## C(0001) (graphite), one impact of a neutral 14 eV Ar atom, θ_i = 60° from the normal, impact parameters b_1 = 1.62 Å and b_2 = 0.99 Å (both top-layer C), T_s = 0 K, at F_max on the projectile
r²SCAN molecular dynamics results
remark: one trajectory, not a mean
net force on the projectile: 7.3 eV/Å
projectile–C nearest-neighbor distance: 2.22 Å
height of the topmost host atom minus that of the projectile: -1.99 Å
projectile kinetic energy: 10.74 eV

## bare Si(100), with buckled dimers (p(2×2)), one impact of a neutral 25 eV Cl atom, incident along the normal, aimed at a point 0.1 Å from the highest Si atom, on a line that passes 0.10 Å from Si at the top and 1.82 Å from Si 1.4 Å below the top, slab at 0 K, at the moment of the greatest force on the projectile
r²SCAN molecular dynamics results
remark: one trajectory, not a mean
net force on the projectile: 67.1 eV/Å
projectile–Si nearest-neighbor distance: 1.39 Å
height of the topmost host atom minus that of the projectile: -1.26 Å
projectile kinetic energy: 8.41 eV

## clean Pt(111) surface, one impact of a neutral 14.3 eV Xe atom, θ_i = 45° from the normal, impact parameters b_1 = 0.88 Å and b_2 = 1.29 Å (both top-layer Pt), T_s = 0 K, at F_max on the projectile
r²SCAN molecular dynamics results
remark: one trajectory, not a mean
net force on the projectile: 27.0 eV/Å
projectile–Pt nearest-neighbor distance: 1.96 Å
height of the topmost host atom minus that of the projectile: -1.68 Å
projectile kinetic energy: 4.85 eV

## clean monoclinic HfO2(-111) surface, one impact of a neutral 15 eV Ar atom, incident along the normal, aimed at a point 0.1 Å from the highest atom, which is O, on a line that passes 0.10 Å from O at the top and 1.82 Å from Hf 0.9 Å below the top, slab at 0 K, at the moment of the greatest force on the projectile
r²SCAN molecular dynamics results
remark: one trajectory, not a mean
net force on the projectile: 17.5 eV/Å
projectile–O nearest-neighbor distance: 1.74 Å
height of the topmost host atom minus that of the projectile: -1.42 Å
projectile kinetic energy: 5.69 eV